Computed values

With RPBE at r2SCAN's lattice, we obtain for Be on Ga's site next to interstitial F in wurtzite GaN in P63mc (charge -1, Cs symmetry, local vibrational mode: the 3rd highest of 7, mostly of atoms other than the defect's F and Be) (remark: may lie within the host's longitudinal optical band) a harmonic vibrational frequency of 737 1/cm.